Calculated properties

DFT (r2SCAN) run on an O vacancy in a stack of amorphous HfO2 between Pt(111) electrodes, 5.6 Å from the electrode's outer plane at interface 1, in the amorphous HfO2, at a site bonded to 3 Hf, 9.9×10¹³ per cm² (remark: one site in one model; only metastable here) finished: charge state q(E_F = E_F,electrode) = 2 e, Bader electron transfer from the defect to the electrode = 0.88, d_min(Hf–Hf) across the vacancy = 3.34 Å
ωB97M-V//ωB97X-D3(BJ) run on gas-phase dissociative ionization e⁻ + GeCl3(acac) → GeCl2(acac)⁺ + Cl + 2 e⁻, acac: acetylacetonato (remark: not checked against measurements) finished: thermodynamic energy threshold E_thr at 0 K = 9.38 eV